{"compound": "O1-NiO2", "space_group": "P-3m1, No. 164", "system": "under uniaxial strain of -1.6% in the [1-100] direction", "method": "HSE06+D3", "remark": "without LO-TO splitting", "highest optical phonon frequency at Γ [cm^-1]": 718}
{"compound": "HfCu2Br6", "space_group": "R-3, No. 148", "method": "SevenNet-0 (machine-learned potential)", "compression modulus [GPa]": 7}
{"compound": "Hg6S3Se2Te", "space_group": "P3m1, No. 156", "method": "PBEsol", "elastic tensor component C44 [GPa]": 11.56, "Poisson's ratio from the Hill-averaged bulk and shear moduli": 0.378, "isotropic aggregate VP [km s⁻¹]": 3.003, "isotropic aggregate VS [km s⁻¹]": 1.330, "θD^el [K]": 147.3}
{"compound": "Ru5Ge", "space_group": "P2/m", "system": "-1% uniaxial strain along [010]", "method": "PBEsol", "remark": "doubtful: it relaxed to a cell whose proportions differ from the given one's by over 8%", "theoretical bandgap energy [eV]": 0.00}
{"compound": "AgNi", "space_group": "R-3m, No. 166", "method": "HSE06", "formation energy [eV per atom]": 0.18}
{"compound": "Ni2Mn3", "space_group": "P4/mmm, No. 123", "method": "OFR2", "remark": "doubtful", "net magnetic moment μ [Bohr magnetons per atom]": 1.92}
{"compound": "AgYS2", "space_group": "P3m1, No. 156", "method": "PET-MAD-S 1.6+D3(BJ) (machine-learned potential)", "minimum optical phonon frequency ω_min at the Γ point (imaginary modes negative) [cm^-1]": 56.65}
{"compound": "Bi2BaO4", "space_group": "C2/m, No. 12", "method": "HSE06+D3(BJ)", "V/N [Å3/atom]": 18.2}
{"compound": "NaGeSb", "space_group": "R3m, No. 160", "method": "PBEsol", "compression modulus [GPa]": 30}
{"compound": "CuHfSi2", "space_group": "P4/nmm, No. 129", "method": "LDA", "DOS within ~0.2 eV of EF [states/eV per atom]": 0.395}
{"compound": "ZnSrSO5", "space_group": "C2/c, No. 15", "method": "HSE06", "mean distance between the sulfur site and the 6 closest atoms [Å]": 1.685}
{"compound": "Ni4CaO8", "space_group": "R-3m, No. 166", "method": "rev-vdW-DF2+U", "net magnetic moment μ [Bohr magnetons per atom]": 0.15}